Simulation summary

| crystal | space group | case | functional | remark | result |
|---|---|---|---|---|---|
| MoC | P-6m2, No. 187 | Au_Mo | r²SCAN | not checked against measurements | Au impurity formation energy, referenced to bulk Au and bulk Mo 5.03 eV |
| NbSi2 | P6_222, No. 180 | La_Si, Δμi ≤ 0 and vacancy E_f ≥ 0 as the only bounds on the rich limits, no limits from other compounds | r²SCAN | not checked against measurements | La impurity formation energy in the Nb-rich limit, referenced to bulk La 3.68 eV; La impurity formation energy in the Si-rich limit, referenced to bulk La 4.48 eV |